Simulation summary

Ag1 In1 S4 Zr1 (P4₁22), (110) slab, slab: large by the study of adsorption in HSE06 (starting from r2SCAN+rVV10's structures) → energy of adsorption of CO from the Heyd–Scuseria–Ernzerhof (HSE06) functional -0.51 eV
Te1 Zn1 (P4₂/mnm), (001) slab, slab: large by the study of adsorption in HSE06 (starting from r2SCAN+rVV10's structures) → energy of adsorption of CO from the Heyd–Scuseria–Ernzerhof (HSE06) functional -0.23 eV
Be1 Ga2 Se4 (I4̄), (100) slab, slab: large by the study of adsorption in HSE06 (starting from r2SCAN+rVV10's structures) → energy of adsorption of CO from the Heyd–Scuseria–Ernzerhof (HSE06) functional -0.59 eV
Ir1 Li2 O3 (P2₁/m), (001) slab, slab: large by the study of adsorption in HSE06 (starting from r2SCAN's structures) → energy of adsorption of CO from the Heyd–Scuseria–Ernzerhof (HSE06) functional -0.82 eV
Cd1 Cu2 S2 Se2 Sn1 (C2), (100) slab by the study of adsorption in HSE06 (starting from r2SCAN's structures) → energy of adsorption of CO from the Heyd–Scuseria–Ernzerhof (HSE06) functional -0.36 eV
Ag2 Mo1 O4 (Pnma), (010) slab, slab: large by the study of adsorption in HSE06 (starting from r2SCAN+rVV10's structures) → energy of adsorption of CO from the Heyd–Scuseria–Ernzerhof (HSE06) functional -0.76 eV, energy of adsorption of H₂O from the Heyd–Scuseria–Ernzerhof (HSE06) functional -0.52 eV, E_ads(CO) − E_ads(H₂O) (HSE06) -0.24 eV
S2 Te1 Zn3 (Cc), (010) slab by the study of adsorption in HSE06 (starting from r2SCAN's structures) → energy of adsorption of CO from the Heyd–Scuseria–Ernzerhof (HSE06) functional -0.20 eV
Ge1 Hf1 Se3 (Pnma), (001) slab by the study of adsorption in HSE06 (starting from r2SCAN+rVV10's structures) → energy of adsorption of CO from the Heyd–Scuseria–Ernzerhof (HSE06) functional 0.02 eV
F1 I6 Nb3 (Cmce), (010) slab, slab: large by the study of adsorption in HSE06 (starting from r2SCAN+rVV10's structures) → energy of adsorption of CO from the Heyd–Scuseria–Ernzerhof (HSE06) functional -0.72 eV
Cl6 K2 Pa1 (P2₁/c), (011) slab by the study of adsorption in HSE06 (starting from r2SCAN+rVV10's structures) → energy of adsorption of CO from the Heyd–Scuseria–Ernzerhof (HSE06) functional -0.11 eV
Na4CuSc2In3ZrS12 (P21/m), (001) surface by the study of adsorption in HSE06 (starting from r2SCAN+rVV10's structures) → energy of adsorption of CO from the Heyd–Scuseria–Ernzerhof (HSE06) functional -0.76 eV
Al1 Ge1 Ir1 Pd1 Te2 (P2₁/c), (100) slab, slab: large by the study of adsorption in HSE06 (starting from r2SCAN+rVV10's structures) → energy of adsorption of CO from the Heyd–Scuseria–Ernzerhof (HSE06) functional -0.40 eV
O3 W1 (Pnma), (100) slab by the study of adsorption in HSE06 (starting from r2SCAN's structures) → energy of adsorption of CO from the Heyd–Scuseria–Ernzerhof (HSE06) functional -0.31 eV
Mo3 Ni2 O8 (P6₃mc), (112̄0) slab, slab: large by the study of adsorption in HSE06 (starting from r2SCAN+rVV10's structures) → energy of adsorption of CO from the Heyd–Scuseria–Ernzerhof (HSE06) functional -0.51 eV
N5 O1 Zr6 (C2/m), (131) slab by the study of adsorption in HSE06 (starting from r2SCAN's structures) → energy of adsorption of CO from the Heyd–Scuseria–Ernzerhof (HSE06) functional -1.12 eV
Sc2Te3 (Fddd), (100) surface by the study of adsorption in HSE06 (starting from r2SCAN's structures) → energy of adsorption of CO from the Heyd–Scuseria–Ernzerhof (HSE06) functional -0.61 eV
Ag2 Nb1 O6 Ta1 (C2/m), (110) slab, slab: large by the study of adsorption in HSE06 (starting from r2SCAN's structures) → energy of adsorption of CO from the Heyd–Scuseria–Ernzerhof (HSE06) functional -0.33 eV
Cu3 Li1 O6 Ti2 (C2/m), (001) slab by the study of adsorption in HSE06 (starting from r2SCAN's structures) → energy of adsorption of CO from the Heyd–Scuseria–Ernzerhof (HSE06) functional -1.49 eV
CuFeS2 (P-4m2), (001) surface, slab: large by the study of adsorption in HSE06 (starting from r2SCAN's structures) → energy of adsorption of CO from the Heyd–Scuseria–Ernzerhof (HSE06) functional 0.19 eV
Cu1 I2 Na1 (P3m1), (112̄0) slab by the study of adsorption in HSE06 (starting from r2SCAN's structures) → energy of adsorption of CO from the Heyd–Scuseria–Ernzerhof (HSE06) functional -0.44 eV
Cl6 Cu2 Re1 (P3̄), (0001) slab, slab: large by the study of adsorption in HSE06 (starting from r2SCAN's structures) → energy of adsorption of CO from the Heyd–Scuseria–Ernzerhof (HSE06) functional -0.50 eV
Pt8PTe7 (R3m), (0001) surface by the study of adsorption in HSE06 (starting from r2SCAN's structures) (remark: on one of two sides that nearly tie) → energy of adsorption of CO from the Heyd–Scuseria–Ernzerhof (HSE06) functional 0.02 eV, ΔE_ads(H) − ΔE_ads(CO) (HSE06) -0.27 eV
K1 Nb8 O14 (C2/m), (201) slab by the study of adsorption in HSE06 (starting from r2SCAN's structures) → energy of adsorption of CO from the Heyd–Scuseria–Ernzerhof (HSE06) functional -1.29 eV
Ag10 Al5 F28 Ga1 (P4/m), (001) slab, slab: large by the study of adsorption in HSE06 (starting from r2SCAN+rVV10's structures) (remark: on one of two sides that nearly tie) → energy of adsorption of CO from the Heyd–Scuseria–Ernzerhof (HSE06) functional -0.73 eV